Calculated properties

MnRu2As in P4/mmm, neutral As-on-Ru antisite, 32-atom cell, from the pure elements by r2SCAN → defect formation energy 2.2 eV
CoTeI in Pmmn, two-dimensional crystal, 2L by LDA → work function 5.2 eV
(010) Zr2ZnAl surface in Amm2, slab thickness = 5.0 Å by LDA → density of states within about 0.2 eV of the Fermi level 1.295 states/eV per atom
Ba3Sb2P in P-62m, Sn_Sb defect, 12.5% Sn-doped by HSE06 → calculated widest gap near the Fermi level 0.227 eV, calculated gap between filled and empty levels 0.227 eV, net spin moment of the cell 1 μB, largest spin moment on one atom 0.236 μB
Sr2Ni3, (110) film, about 9 Å thick, with La for the outermost Sr by PBEsol → mean distance to the nearest neighbour 2.499 Å, height between the outermost atoms 7.599 Å, distance from a replaced site to the nearest atom of the rest of the film 2.408 Å
Sn3Bi12S19Cl2 in P31m, far configuration by r²SCAN+rVV10 (remark: doubtful) → interaction energy of the pair (negative for attraction) 0.318 eV
Mg5Pt6Al in Immm by HSE06 (remark: doubtful: it includes the strain energy of another functional's geometry) → energy of formation -1.0 eV/atom
ZrSn2Se6 in P-3m1, Sb_Se defect (site 3 of 3), 1 of 24 replaced by r²SCAN+D3(BJ) → lattice constant a 3.812 Å, lattice constant c 18.85 Å, mean distance from the doped site to its 3 nearest neighbours 2.910 Å, change in volume per atom 0.978 %
MgYAgCu in F-43m, V_Ag^0 defect, simulation box of 32 atoms by OFR2 → density of states within about 0.4 eV of the Fermi level 0.669 states/eV per atom
Cs2RbK2CuSb2 in R-3m by r2SCAN → lattice constant a 6.214 Å, lattice constant c 28.39 Å
(001) WHg2TlF6 surface in Immm, slab thickness = 9.7 Å by PET-MAD-S 1.6 (machine-learned potential) → surface energy 0.1 J/m2
InGa2Sn in P4/nmm, V_Ga^0 defect (8-fold site), 32-atom cell, chemical potentials of the pure elements by r2SCAN → defect formation energy 0.0 eV